Calculated properties

Calculations on rutile-structured TiO2 with Ti-site co-substitution of 1 Gd and 1 Ta per 8-f.u. supercell (lowest arrangement found, stress-free, space group Cm) with DFT-PBEsol (remark: not checked against measurements; its symmetry isn't settled; a negative frequency is imaginary) yield a minimum Γ-point optical phonon wavenumber (24-atom cell, without LO/TO splitting) of -11 cm⁻¹ and a highest Γ-point optical phonon frequency (24-atom cell, without LO-TO splitting) of 834 cm⁻¹.
With r2SCAN+rVV10//rev-vdW-DF2, we obtain for AlHCl2* → AlCl2* + H* on the Al-terminated RuAl(100) surface (remark: this method puts whole depositions too far uphill) an energy change of the surface reaction, each species adsorbed on its own of 1.12 eV.
Calculations on an O atom (of a hydroxyl; neighbours Ga at 2.02 Å (which has 5 O), Zn at 2.07 Å (5 O), In at 2.23 Å (5 O); H at 0.974 Å; 0.97 Å from the defect) at interstitial H (charge +1; as a hydroxyl; nearest metals Zn at 2.6 Å, Ga at 2.7 Å, In at 2.7 Å, Zn at 2.7 Å and Zn at 2.8 Å) in melt-quenched amorphous InGaZnO4 (quench rate 270 K/ps) with HSE06 ΔSCF on r2SCAN geometries (remark: a learned potential made the glass; without the cell's charged background, about 0.2 eV higher per unit of positive charge) yield an O 1s core-level binding energy shift relative to the O average in the defect-free film of 1.64 eV.
Calculations on thermal ALD of NiSi films on a (111)-oriented, Ni/Si-terminated NiSi substrate by successive exposures to Ni(1,4-diisopropyl-1,4-diazabutadiene)2, Si2Cl6 and H2 (doses: 10 Pa for 2 s then 100 Pa for 10 s then 100 Pa for 10 s, with 5 s purges, iPr-dad: 1,4-diisopropyl-1,4-diazabutadiene) with a mean-field microkinetic model on rev-vdW-DF2 (worse than guessing on published processes) (remark: this model missed its lab check; growth from the precursor alone may be false; the model has no sink for the precursor's carbon, so any that stays limits growth; no growth of NiSi, with solid C favoured; that may be false, as this functional puts deposition too far uphill; not yet steady) yield a net GPC (Ni, 200 °C) of 0.00 atoms/nm², a net GPC (Si, 200 °C) of 0.012 atoms/nm², a net GPC (Ni, 300 °C) of 0.032 atoms/nm² and a net GPC (Si, 300 °C) of 0.014 atoms/nm².
Calculations on the reaction O-[C5H13O2Si]* + RuCp2 → O-Ru(C5H5)* + [C5H13O2Si]C5H5 (RuCp2 = bis(cyclopentadienyl)ruthenium) at a full inhibitor layer of trimethoxy(propyl)silane (bound by Si(nPr)(OMe)3 + H* → SiC5H13O2* + CH4O; 2.8 per nm²), less one molecule per cell, on a-SiO2 with a surface OH coverage of 4.1 per nm² (1.45 nm² cell, gas at 10 Pa) with transition-state theory on optB88-vdW//r2SCAN+rVV10 (remark: not checked against measurements; a higher saddle may lie on the way; from a constrained structure, not a true saddle; one patch of a glass that a learned potential made; the separated products may be too high; the slab has a lower form; with estimated vibrations) yield a log10 of the site-normalized net reaction rate in s⁻¹ at 150 °C, with competing channels neglected of -34.7, a log10 of the site-normalized net reaction rate in s⁻¹ at 250 °C, with competing channels neglected of -28.2 and a log10 of the site-normalized net reaction rate in s⁻¹ at 350 °C, with competing channels neglected of -23.8.
Calculations on F_O in wurtzite beryllium oxide (charge +1, atom: Be with 3 O at 1.59 to 1.60 Å and 1 F at 1.80 Å, 1.8 Å from the defect) with r2SCAN ΔSCF (remark: such values missed their lab check, which had only other elements) yield a ΔEB(Be 1s) relative to the perfect crystal of 1.36 eV, an initial-state component of the beryllium 1s XPS chemical shift, referenced to the defect-free host of 1.17 eV and a final-state contribution to the Be 1s core-level shift relative to the perfect crystal of 0.19 eV.
Calculations on an O atom (neighbours In at 2.03 Å (which has 6 O), In at 2.08 Å (6 O), Zn at 2.11 Å (5 O), In at 2.27 Å (6 O)) in amorphous multicomponent oxide with In, Ga and Zn cations in a mole ratio of 5:1:3 (defect-free, quenched sample 2) with DFT (r2SCAN) (remark: not checked against measurements; a learned potential made the glass) yield an O 1s binding energy shift in the initial-state approximation, relative to the O mean in the pristine film of 0.11 eV.
With HSE06 on r2SCAN geometries, we obtain for Al on Ge's site at the 30° Shockley partial in Ge in Fd-3m (Burgers vector 1/6⟨112⟩, line along ⟨110⟩, glide plane (111), core structure: glide set, with its core atoms paired along the line, one defect per 16.1 Å of line) (remark: the same calculation in r2SCAN missed its lab check in Si; an electronic state is unsure) a binding energy to the dislocation in charge state -1 (positive = attractive) of 0.24 eV.
Calculations on a random atom in amorphous multicomponent oxide with In, Ga and Zn cations in a mole ratio of 1:3:2 (defect-free) with r2SCAN ΔSCF (remark: not checked against measurements; a learned potential made the glass) yield a highest O 1s core-level shift among 48 sites, relative to the mean O 1s binding energy of the defect-free film of 0.94 eV, a 1-sigma scatter of the oxygen 1s core-electron binding energy shift (ΔCEBE) across 48 sites of 0.42 eV, a ΔEB(O 1s) averaged over the 12 sites with a first coordination shell of 2 Ga and 1 Zn, measured from the mean O value in the film without defects of 0.19 eV, a ΔEB(O 1s) relative to the O average in the defect-free film (mean of the 6 sites coordinated to 3 Ga) of 0.45 eV, a ΔEB(O 1s) averaged over the 3 sites with a first coordination shell of 2 In and 1 Ga, measured from the mean O value in the film without defects of -0.52 eV and a ΔEB(O 1s) averaged over the 6 sites with a first coordination shell of 1 In and 2 Ga, measured from the mean O value in the film without defects of 0.11 eV.
With r2SCAN+rVV10, we obtain for a C atom (in C5H13O2Si; bonded to 3 H and C) of the adsorbed product of the step N-H* + Si(nPr)(OMe)3 → N-Si(nPr)(OMe)2* + MeOH on β-Si3N4(0001) surface with 6.0 NH2 and 6.0 NH groups per nm² (coverage 0.67 per nm²) (remark: the product may have lower forms) a d(C–H) of 1.09 Å, a C–C bond length of 1.52 Å and a height relative to the topmost heavy atom of the surface before adsorption of 3.4 Å.
Calculations on SiCl4 on clean monoclinic ZrO2(001) (coverage 0.93 per nm², reacted: split into SiCl3 (on O and Zr) and Cl (on Zr), 1 Si-Cl bond opened) with r2SCAN+rVV10 (remark: not checked against measurements; the surface is metastable, as it has a lower form; other products may be lower) yield an adsorption energy of the reacted state relative to the gas-phase molecule (negative if exothermic) of -3.45 eV.
Calculations on F⁻-assisted Si–Ge bond oxidation by H2O2 in water for the Si(GeH3)(OH)2-GeH3 cluster model of SiGe (3 further explicit waters, etchant at 1 mol/L, its parts already together, multistep oxidation) with ωB97M-V/C-PCM//B3LYP-D4 (remark: this method missed its lab check) yield a G_rel of the reactant complex (RC) at 25 °C, with the infinitely separated reactants set to zero of 4.0 kJ/mol, a free energy of the Si–F bond-forming transition state TS1 relative to the isolated reactants at 25 °C of 29.8 kJ/mol, a ΔG of the first intermediate (adduct) vs. separated reactants at 25 °C of 12.5 kJ/mol, a relative free energy of the bond-cleaved second intermediate bearing a new group on its center (25 °C, sum of isolated reactants set to zero) of -6.8 kJ/mol, a Gibbs energy of the third transition state relative to the separated reactants (Ge-O forms, O-O breaks and 2 H transfers, 25 °C) of 42.1 kJ/mol and a G_rel of the product complex (25 °C, reference: infinitely separated reactants) of -457.1 kJ/mol.